When Ti6Zn7 (space group R-3m) is calculated with r²SCAN, the average atomic basin volume of titanium from Bader analysis is 13.7 Å3 and the average atomic basin volume of zinc from Bader analysis is 16.4 Å3.

When V4WMn5 (space group #123) is calculated with r²SCAN, the mean net atomic charge of V from Bader analysis is 0.62 e, the mean net atomic charge of W from Bader analysis is -0.13 e and the mean net atomic charge of Mn from Bader analysis is -0.47 e.

When La5Ge3N9 (space group #41) is calculated with r²SCAN, the germanium 4p occupation number per atom is 1.2, the DOS-weighted average of E − E_VBM over occupied Ge 4p states is -3.85 eV, the nitrogen 2p occupation number per atom is 4.1 and the DOS-weighted average of E − E_VBM over occupied N 2p states is -1.96 eV.

We ran r²SCAN on Be2Sn2As3P (space group #5) and found that its conduction-band effective mass is 0.34 m_0.